Computed values

Task: estimate the HSE06-D3(BJ)//r2SCAN+rVV10 result for the reaction O-H* + Mg(EtCp)2 → O-Mg(EtCp)* + EtCpH (first ligand exchange) on SiO2(101) (α-cristobalite, 4.9 single silanols/nm²) (1.63 nm² surface cell) (remark: r2SCAN+rVV10 missed its lab check on barriers; the path ends above the lowest product, and the step's own rise may be far lower).
Answer: overall barrier (largest rise from any state to a later one, desorption included) 1.10 eV